DFT results

Task: estimate the PBEsol result for 2H-silver gallium oxide.
Answer: unit-cell parameter a 2.988 angstrom, cell length c 12.34 angstrom, mass density 7.293 g cm⁻³ and mean nearest-neighbor separation 2.018 angstrom